Simulation summary

## low-density a-InGaZnO₄ (ρ = 5.53 g/cm³), In atom (with a share of the trapped electrons; neighbours O at 2.11, 2.25, 2.34 and 2.50 Å; nearest metal In at 3.25 Å; 2.19 Å from the defect) at an O vacancy (charge 0; the missing O was bonded to 1 In, 1 Ga and 1 Zn; nearest metals Zn at 2.2 Å, In at 2.2 Å, Ga at 2.6 Å, Zn at 3.2 Å and Zn at 3.3 Å)
r2SCAN ΔSCF results
remark: not checked against measurements; a learned potential made the glass; it may ionize in a larger cell
core-level In 3d binding-energy shift (relative to its element's mean in the defect-free film): -1.34 eV